formula; system; method; remark; segregation energy at the most stable site, relative to a substitutional site in bulk RhAl (negative = favorable segregation) [eV]
Al-site Ni at the coincidence interface of RhAl(110) on O-terminated α-quartz SiO₂(0001); 1 solute per 1.25 nm², 10:6 surface unit cell match, twist angle 0°, SiO₂ strain 0.9% and -1.1%; RPBE; "not checked against measurements; an idealized interface, with no sites tried inside the SiO2; the partner has distorted"; 0.65